First-principles data

According to DFT (r2SCAN), Sc$_{2}$InAlN$_{4}$ [Pm, monoclinic] has a CBM effective mass of 0.27 m0. According to DFT (r2SCAN), NbMo$_{4}$Si [Amm2, orthorhombic] (uniaxially strained by +2% along [001], zero transverse strain) has a nearest-neighbor distance averaged over all atoms of 2.699 Å, a minimum first-shell distance around Si of 2.706 Å and a longest Si–X distance (X = first-shell neighbor) of 3.238 Å. At the HSE06+D3(BJ) level, WV$_{2}$S$_{5}$Te [Cm, monoclinic] shows a net spin moment of 0.22 μB per atom. At the SevenNet-l3i5 (machine-learned potential) level, Nb$_{4}$V$_{2}$C$_{3}$ [P31m, trigonal] shows a modulus of rigidity (Hill average) of 69.51 GPa, a Hill Young's modulus E$_{H}$ of 185.6 GPa, an elastic stiffness c11 of 271.6 GPa, an elastic stiffness c12 of 110.5 GPa, an elastic stiffness c13 of 152.1 GPa and an elastic stiffness c33 of 335.0 GPa.